Computed values

## CdZn2S3 (space group R3m), neutral vacant Zn site (site 1 of 2), 24-atom cell, from the pure elements
r²SCAN results
E_form: 4.52 eV

## HfVO4 (space group P21/c), (001) surface, 14.6 Å film
r²SCAN results
highest spin moment of any atom: 1.538 μB

## BaSr2AlO (space group P4/mmm)
GGA-PBEsol results
average volume per atom: 28.1 Å³/atom

## PbSn2HgSe4 (space group P2/m)
r²SCAN results
near-Fermi-level density of states (DOS, window half-width ≈ 0.4 eV): 0.284 states/eV per atom

## cadmium carbodiimide (space group R-3m), Zn substitutional on Cd, 1 in 8
r²SCAN results
cell length a: 3.510 Å
unit-cell edge length c: 14.47 Å
average nearest-neighbor distance at the 6-coordinate dopant site: 2.223 Å
atomic volume change ΔΩ/Ω_0: -2.610 %

## CrIr3 (space group Pm-3m), Ag substitutional on Cr, 1 in 8
MACE-MPA-0 (machine-learned potential) results
energy of substitution: 2.37 eV

## Ti13Mo13Si2C24 (space group R3), close pair
PET-MAD-S 1.6 (machine-learned potential) results
remark: doubtful: the cells may differ in a second way, such as a distortion that only some of them made, so their differences needn't come from the stated change
pair interaction energy E_int (negative values indicate attraction): -2.966 eV

## Ti4NiZn (space group P4/mmm), (110) surface, 8.4 Å film
DFT-LDA results
near-Fermi-level density of states (DOS, window half-width ≈ 0.2 eV): 1.216 states/eV per atom
spin polarisation of the electronic states near the Fermi level: 10.51 %
highest spin moment of any atom: 0.781 μB

## GaAlSeS (space group P3m1), free-standing 2D crystal, 1 layer
PBEsol+D3 results
remark: doubtful
IP: 5.59 eV

## TiNb2Si2 (space group P4/mbm), (100) slab, 10.0 Å film
DFT-LDA results
WF: 4.30 eV

## Au3Cu2 (space group I4/mmm), (110) slab, 4.0 Å film
BEEF-vdW results
remark: doubtful
near-Fermi-level density of states (DOS, window half-width ≈ 0.2 eV): 0.307 states/eV per atom

## NbW2Mo4 (space group I4mm), (110) surface, 11.1 Å film
PET-OMat-S (machine-learned potential) results
surface energy: 2.85 J/m2

## La3ScZn4 (space group P4/mmm)
PET-MAD-S 1.6 (machine-learned potential) results
C44: 23.72 GPa
Poisson's ratio ν_H in the Hill approximation: 0.344
longitudinal acoustic velocity (polycrystalline average): 3.408 km s⁻¹
transverse acoustic velocity v_T in polycrystalline form: 1.661 km s⁻¹
Θ_D (elastic): 192.5 K

## In8P6AsSb (space group Amm2), neutral vacant In site (next to 1 As, 2 P and 1 Sb), 32-atom cell
DD-RSH-CAM results
remark: doubtful
total spin moment per cell: 0.250 μB
highest spin moment of any atom: 0.034 μB

## KAgRuF6 (space group P312), neutral H in an interstitial position, 27-atom cell
r²SCAN results
maximum displacement of a host atom from its unrelaxed position: 0.581 Å

## BaAu3Ge (space group C2/m)
r²SCAN results
cell length a: 9.227 Å
lattice constant b: 9.261 Å
unit-cell edge length c: 5.501 Å

## Y6Au5Sn (space group Cmmm), neutral Y self-interstitial, 36-atom cell
optPBE-vdW results
near-Fermi-level density of states (DOS, window half-width ≈ 0.4 eV): 0.735 states/eV per atom

## Y2Rh3PdIn2 (space group P3m1), neutral Pd self-interstitial, 32-atom cell, from the pure elements
GGA-PBEsol results
E_form: -0.79 eV

## Ag2RuBr6, neutral vacant Ru site in a sheet, 36-atom cell, from the pure elements
GGA-PBEsol results
remark: doubtful
E_form: 1.94 eV

## Sr5Zn2 (space group C2/c), (001) surface, 8.1 Å film
r²SCAN results
⟨d_NN⟩: 3.200 Å
geometric slab thickness excluding atomic radii: 6.714 Å
minimum interatomic distance: 3.078 Å

## B2 uranium monoantimonide, (110) slab, 7.8 Å film
MGGAC results
WF: 3.92 eV

## Ti3Ni3GeSi2 (space group P-62m), (10-10) slab, 5.3 Å film
GGA-PBEsol results
surface energy: 2.95 J/m2

## ZnAl4O7 (space group C2/c), neutral O vacancy (site 2 of 4), 48-atom cell, from the pure elements
r²SCAN+rVV10 results
remark: doubtful: it includes the strain energy of another functional's geometry
E_form: 6.43 eV

## BaPtBi3 (space group Pmn21), (010) slab, 19.6 Å film
r²SCAN results
WF: 3.18 eV